* an adlayer of atomic B on Rh(100), 1.16 nm² cell: rev-vdW-DF2 (remark: the surface itself rearranges; lies above a mixture of thinner and denser layers in rev-vdW-DF2) mean formation energy per adsorbate at 10.3 per nm², against BH3(g) and H2(g) -1.96 eV
* gaseous Mo(NH3), name: amminemolybdenum: CCSD(T)//ωB97X-D3(BJ) (remark: not checked against measurements) vertical detachment energy (VDE) of the anion as a loosely bound fragment complex 0.87 eV